First-principles data

We ran r2SCAN+rVV10 on the reaction Ru(cymene)(chd·H)* + H2 → RuH(cymene)(chd·H)* + H* (with that H on an atom that held the fragment) on methylated amorphous SiO2 (a model of SiOCH), with 2.8 Si-CH3 and 1.4 OH per nm², carrying the product of O-H* + Ru(cymene)(chd) → O-Ru(cymene)(chd·H)* (1.45 nm² cell) (remark: one patch of a glass that a learned potential made; the slab may have a lower form) and found that its H–O separation at the saddle point for the bond that forms is 1.78 Å, its Ru–H separation at the saddle point for the bond that forms is 2.20 Å, its transition-state distance of the cleaved H-H bond is 0.78 Å and its lower limit on the imaginary-mode wavenumber at the TS is 357 1/cm. When the reaction H2 → H* + H* (dissociative adsorption) on bare α-Al2O3(0001) (1.37 nm² cell) is calculated with r2SCAN+rVV10, the TS distance between the H and O atoms that become bonded is 1.28 Å, the TS distance between the H and Al atoms that become bonded is 1.75 Å, the d(H–H) at the TS (bond cleaved) is 1.04 Å and the lower bound on ν‡ (imaginary mode, absolute value) is 1187 1/cm. We ran r2SCAN+rVV10 on the reaction O-H* + Si(nPr)(OMe)3 → O-Si(nPr)(OMe)2* + MeOH (Si(nPr)(OMe)3 = trimethoxy(propyl)silane) on hydroxylated m-ZrO2(-111) slab carrying 4.5 bridging OH per nm² (1.33 nm² cell) and found that its H–O separation at the saddle point for the bond that forms is 1.01 Å, its Si–O separation at the saddle point for the bond that forms is 1.79 Å, its d_TS(O–H) of the bond cleaved in the reaction is 1.53 Å, its d_TS(Si–O) of the bond cleaved in the reaction is 2.52 Å, its lower limit on the imaginary-mode wavenumber at the TS is 83 1/cm and its ZPE contribution to the energy of the transition state measured from the separated reactants is 0.12 eV. We ran r2SCAN+rVV10 on the reaction iPrOH → OiPr* + H* (by O-H scission; iPrOH = isopropanol) on a-HfO2 with an OH site density of 6.7 sites/nm² (1.19 nm² cell) (remark: one patch of a glass that a learned potential made) and found that its H–O separation at the saddle point for the bond that forms is 1.24 Å, its O–Hf separation at the saddle point for the bond that forms is 2.21 Å, its d_TS(O–H) of the bond cleaved in the reaction is 1.18 Å and its lower limit on the imaginary-mode wavenumber at the TS is 590 1/cm.